Calculated properties

At the r2SCAN+rVV10 level, AlCl3 on hydroxylated monoclinic HfO2(-111) with 2.3 terminal and 2.3 bridging OH per nm² (coverage 0.76 per nm², intact) shows a d_min(Cl_ads-Hf_surf) of 2.62 Å, a d_min(Al_ads-O_surf) of 1.81 Å and a largest-magnitude change in Al-Cl bond length on adsorption (signed) of 0.184 Å.